First-principles data

AgCd2AlS4 in I-42m was studied in AM05, where its ΔEf equals -0.6 eV per atom.

Within DFT (PBEsol), MoGeSi in #22 is found to have a ΔEf of -0.3 eV per atom.

Within MACE-MPA-0 (machine-learned potential), Ga₂NP in #25 is found to have a ΔEf of -0.3 eV per atom.

BaSiN₂ in #64 was studied in AM05 (remark: doubtful: it includes the strain energy of another functional's geometry), where its ΔEf equals -1.2 eV per atom.

scandium aluminate in #11 was studied in DFT-LDA, where its ΔEf equals -3.6 eV per atom.

Within PET-OMAD-S (machine-learned potential), Cu₂HgSnSe₂Te₂ in #5 is found to have a ΔEf of -0.2 eV per atom.

Hf₄ZnAlN₂ in #187 was studied in r2SCAN meta-GGA, where its ΔEf equals -1.1 eV per atom.

Within r2SCAN meta-GGA, ReAlSi in I4mm is found to have a ΔEf of -0.5 eV per atom.